r2SCAN+rVV10 predicts that Pb2CdBr6 in P-3 has a phonon free energy at 50 K of 14 meV atom⁻¹, a phonon free energy at 100 K of 5 meV atom⁻¹, a phonon free energy at 200 K of -29 meV atom⁻¹, a phonon free energy at 298 K of -75 meV atom⁻¹, a phonon free energy at 600 K of -260 meV atom⁻¹ and a phonon free energy at 1000 K of -566 meV atom⁻¹.

r2SCAN+rVV10 predicts that orthorhombic HgCdS2 in #33 (remark: without LO-TO splitting) has a maximum zone-center phonon frequency (no LO-TO splitting) of 297 cm^-1.